Calculated properties

formula	space group	case	theory	remark	result
monoclinic hafnia	-	osmium on the hafnium site, total spin moment of 1 μB in the +3 charge state and 2 μB in the +2 charge state	HISS	such values missed their lab check	relaxation energy (charge +3, from the geometry of charge +2) 0.91 eV; Huang Rhys factor (charge +3, from the geometry of charge +2) 22; effective phonon energy (charge +3, along the +3/+2 configuration coordinate) 34 meV; relaxation energy (charge +2, from the geometry of charge +3) 0.99 eV; Huang Rhys factor (charge +2, from the geometry of charge +3) 24; effective phonon energy (charge +2, along the +3/+2 configuration coordinate) 34 meV
4H-silicon carbide	-	aluminum on the silicon site, h configuration on the Si sublattice, M(q = 0) = 1 μ_B, M(q = -1) = 0 μ_B	DD-r²SCAN	from an extrapolated curve; such values missed their lab check	relaxation energy (charge 0, from the geometry of charge -1) 0.14 eV; Huang Rhys factor (charge 0, from the geometry of charge -1) 1.8
IGZO (InGaZnO4)	#10	antimony on the gallium site, cation-ordered cell, M = 1 μB at charge +1, M = 0 μB at charge 0	DFT-r2SCAN	one charge is never the lowest (negative U); from an extrapolated curve; such values missed their lab check	relaxation energy (charge 0, from the geometry of charge +1) 0.76 eV; Huang Rhys factor (charge 0, from the geometry of charge +1) 26
gallium(III) nitride (GaN)	-	nitrogen-site vacancy neighboring a hydrogen interstitial defect, total spin moment of 0 μB in the +2 charge state and 1 μB in the +1 charge state	DFT-r2SCAN	one charge is never the lowest (negative U); such values missed their lab check	relaxation energy (charge +2, from the geometry of charge +1) 1.19 eV
germanium (Ge)	-	substitutional bismuth dopant neighboring a monovacancy, total spin moment of 1 μB in the 0 charge state and 2 μB in the -1 charge state	DFT-HSE06	the spin is unsure; depends on the cell's size; such values missed their lab check	relaxation energy (charge 0, from the geometry of charge -1) 0.01 eV; Huang Rhys factor (charge 0, from the geometry of charge -1) 1.0; effective phonon energy (charge 0, along the 0/-1 configuration coordinate) 13 meV; relaxation energy (charge -1, from the geometry of charge 0) 0.02 eV; Huang Rhys factor (charge -1, from the geometry of charge 0) 1.1; effective phonon energy (charge -1, along the 0/-1 configuration coordinate) 14 meV
β-gallium(III) oxide	#12	chromium on the gallium site, 6-fold O-coordinated Ga site, mean distance 2.00 Å, total magnetic moment 2 μB for q = +1 and 3 μB for q = 0	HISS	such values missed their lab check	relaxation energy (charge +1, from the geometry of charge 0) 1.02 eV; Huang Rhys factor (charge +1, from the geometry of charge 0) 17; effective phonon energy (charge +1, along the +1/0 configuration coordinate) 54 meV; relaxation energy (charge 0, from the geometry of charge +1) 1.12 eV; Huang Rhys factor (charge 0, from the geometry of charge +1) 19; effective phonon energy (charge 0, along the +1/0 configuration coordinate) 53 meV
quartz (silicon dioxide)	#154	nitrogen interstitial defect, spin state with total moment 0 μB for defect charge -1 and 1 μB for defect charge -2, metastable form of the defect at charge -1	DD-r²SCAN	a lower electronic state was found; one charge is never the lowest (negative U); such values missed their lab check	relaxation energy (charge -1, from the geometry of charge -2) 3.34 eV
silicon (Si)	-	substitutional gold dopant neighboring a substitutional carbon dopant, total spin moment of 1 μB in the 0 charge state and 2 μB in the -1 charge state	DD-r²SCAN	the spin is unsure; such values missed their lab check	relaxation energy (charge 0, from the geometry of charge -1) 0.10 eV; Huang Rhys factor (charge 0, from the geometry of charge -1) 5.0; effective phonon energy (charge 0, along the 0/-1 configuration coordinate) 20 meV; relaxation energy (charge -1, from the geometry of charge 0) 0.11 eV; Huang Rhys factor (charge -1, from the geometry of charge 0) 5.1; effective phonon energy (charge -1, along the 0/-1 configuration coordinate) 21 meV